1. elementary step CH3CH2OH* → CH3CH2O* + H* on O-covered Ru(0001) with 9.8 preadsorbed O atoms per nm², lateral cell area: 1.02 nm²: r²SCAN+rVV10//rev-vdW-DF2 (remark: not checked against measurements) ΔE of reaction with adsorbates at infinite separation 0.36 eV
2. the reaction CH3N* → CH3* + N* on Mo/Si-terminated tetragonal MoSi2(110): rev-vdW-DF2 (remark: this method missed its lab check) activation energy (E_a) relative to the adsorbed reactant state 1.53 eV
3. bilayer of GaSe-type In2SeTe (Se-In-In-Te from the bottom) sliding from AbbA BaaB to AbbA CbbC stacking, atomic planes listed from the bottom, A/B/C for anions and a/b/c for cations: DFT (LDA) (remark: not checked against measurements; the LDA lacks long-range dispersion) interlayer binding energy (in AbbA CbbC stacking) 11.29 meV/Å²
4. 2H-aluminium nitride, interstitial Co, q = -1, n_def = 1 × 10²⁰ cm⁻³, no scattering by free carriers: HSE06 (partly with r²SCAN force constants) + T-matrix and Boltzmann transport (remark: the same calculation in r2SCAN missed its lab check on dopants that give free carriers; the defect's scattering is probably a little low; from a small supercell, whose images affect the defect strongly) defect contribution to the mean phonon scattering rate at 2 THz 1.1 ns⁻¹, defect contribution to the mean phonon scattering rate at 3 THz 9.3 ns⁻¹, defect contribution to the mean phonon scattering rate at 4 THz 120 ns⁻¹, defect contribution to the mean phonon scattering rate at 6 THz 94 ns⁻¹, defect contribution to the mean phonon scattering rate at 8 THz 140 ns⁻¹, defect contribution to the mean phonon scattering rate at 12 THz 150 ns⁻¹
5. diamond cubic elemental silicon in Fd-3m, Bi–vacancy pair (E center), charge 0, spin 1/2, about Cs symmetry, nucleus: Si with 4 Si at 2.36 Å, 6.66 Å from the atom with the most spin: DD-PBE0 on HSE06 geometries (remark: the ground state is unsure; may be spin-contaminated; rough, as it's sensitive to the k-mesh; the isotropic part lacks core polarization) Si-29 contact hyperfine constant 16.6 MHz, axial spin-dipolar term b of the ²⁹Si A-tensor (A∥ = a_iso + 2b) 3.41 MHz
6. amorphous In-Ga oxide (In:Ga = 1:5), hydroxyl's O at interstitial H (charge +1): r²SCAN with a full core hole (remark: such values missed their lab check; a learned potential made the glass; some sites include a lasting rearrangement of the glass) 32-site average of the O K-edge NEXAFS centroid shift with respect to the same atom in the defect-free cell 0.93 eV, defect-induced shift of the O K-edge XAS centroid for the same atom (lowest of 32 sites) 0.53 eV, O K-edge XAS center-of-mass shift relative to the same atom with no defect (top of the range over 32 sites) 1.45 eV, 1σ scatter of the O K-edge XAS center-of-gravity shift over 32 sites 0.23 eV, mean change in the first moment of the O K-edge absorption spectrum of each atom on introducing the defect, over the 14 O atoms bonded to 2 Ga 0.98 eV, change in centroid energy of an atom's O K-edge absorption on introducing the defect, averaged over the 5 sites with a first coordination shell of 2 In and 1 Ga 0.86 eV
7. Tm-doped tetragonal (P42/nmc) ZrO2 with Tm on 12.5% of cation sites and compensating vacancies on 3.12% of O sites, 0 GPa, Zr28Tm4O62 quasirandom supercell, single configuration: DFT-r2SCAN (remark: the same calculation in r2SCAN+rVV10 missed its lab check) energy referenced to the polar Pca21 structure -32.0 meV per formula unit
8. 5-layer stack of InSe in AbbA BccB CaaC BccB AbbA stacking, atomic planes listed from the bottom, A/B/C for anions and a/b/c for cations: rev-vdW-DF2 (remark: not checked against measurements) E_VBM − E_vac (top side) -5.581 eV, conduction band edge with respect to the vacuum level above the slab -5.067 eV
9. single interstitial Co atom in a-MgAl2O4, charge 0 e, most stable site in each amorphous cell, cell-averaged: DFT-r2SCAN (remark: this method missed its lab check; a learned potential made the glass) shortest interatomic distance from Co 2.01 Å
10. RuCp2 adsorbed on Cu(100), with half a layer of Cl in fourfold hollows (c(2×2)), coverage 0.99 per nm², intact: rev-vdW-DF2 (remark: not checked against measurements) adsorption energy E_ads (negative = exothermic) -0.53 eV
11. ZB gallium(III) arsenide, substitutional N impurity at the As site next to a substitutional Si impurity at the As site, charge -1, Cs symmetry, local vibrational mode: the 2nd highest of 6: DFT-r2SCAN harmonic frequency ω 450 1/cm, ω_harm (64-site cell, 1 k-point) 448 1/cm, harmonic frequency ω with nitrogen-15 substituted for the defect's nitrogen-14 atom 436 1/cm
12. amorphous In-Zn oxide (In:Zn = 5:1), Zn atom (bonded to 4 O; 3.92 Å from the defect) at an O vacancy holding one H (charge -1; as H on metal; the missing O was bonded to 4 In; nearest metals In at 1.7 Å, In at 2.4 Å, In at 2.4 Å, In at 2.8 Å and Zn at 3.4 Å): LAK on r²SCAN geometries (remark: such values missed their lab check; a learned potential made the glass; metals trap two of the electrons, and in HSE06 such forms are almost never as stable as charge +1) electric quadrupole interaction constant C_Q(⁶⁷Zn) -21.7 MHz
13. α-cristobalite SiO2(101) slab bearing 4.9 single silanols (≡Si-OH) per square nanometer of surface, gain peak (mostly the Si-O stretch of O bonded to Hf and Si) in the infrared difference spectrum (after less before, reacting groups only, field normal to the surface, 20 cm-1 line width) of the step O-H* + Hf(OiPr)4 → O-Hf(OiPr)3* + iPrOH, A_cell = 1.6 nm²: r²SCAN+rVV10 (remark: not checked against measurements; the product may have lower forms) increase in infrared intensity per cell (equivalent single line of the same height) 270 km/mol
14. Zn diffusion along the coincidence interface of Ru(0001) with O-terminated α-quartz SiO2(0001), 13:4 coincidence cell, rotation angle 13.9°, SiO2 strained by -0.9% and -0.9%: DFT-PBEsol (remark: the same calculation in r2SCAN missed its lab check; an idealized interface; metastable, as the host can rebuild around the defect) energy penalty for Zn as an interstitial or interstitialcy relative to its most stable state there 0.10 eV
15. a-InGaZnO4 (low density, 5.24 g/cc), O atom (bonded to 1 In, 1 Ga and 1 Zn; 3.73 Å from the defect) at interstitial H (charge +1; as a hydroxyl; nearest metals Zn at 2.5 Å, Zn at 2.6 Å, Ga at 3.3 Å, Zn at 3.4 Å and In at 3.4 Å): HSE06 on r²SCAN geometries (remark: such values missed their lab check; a learned potential made the glass; includes a lasting rearrangement of the glass) NQCC C_Q for ¹⁷O 5.58 MHz
16. α-aluminium oxide, substitutional Co impurity at the Al site, charge +1, spin 1/2, about C3 symmetry, nucleus: O with 1 Co at 1.86 Å and 3 Al at 1.88 to 2.04 Å, 1.86 Å from the atom with the most spin, mean of 3 alike: DFT-HSE06 ¹⁷O principal hyperfine coupling constant (smallest in magnitude) -2.71 MHz, intermediate-magnitude principal value of the ¹⁷O hyperfine tensor 14.0 MHz, largest-magnitude principal value of the ¹⁷O hyperfine tensor -22.5 MHz, core-polarisation term of the isotropic ¹⁷O HFCC -0.42 MHz